Computed values

| formula | case | theory | remark | A_dip(¹⁸¹Ta) (A∥ = A_iso + 2A_dip) [MHz] |
|---|---|---|---|---|
| monoclinic HfO2 | tantalum incorporated on the hafnium sublattice next to carbon incorporated on the oxygen sublattice (Ta_Hf–C_O), charge -2, spin 1/2, on the O site with 4 Hf at a mean 2.20 Å, about C1 symmetry, nucleus: Ta with 1 C at 2.03 Å and 6 O at 2.08 to 2.28 Å, part of the defect and with the most spin | HSE | transition-metal guests' couplings missed their lab check; the orbital term is left out, and may be large; the isotropic part lacks core polarization; in a test radical the isotropic part was over 25% off the all-electron value | -60.2 |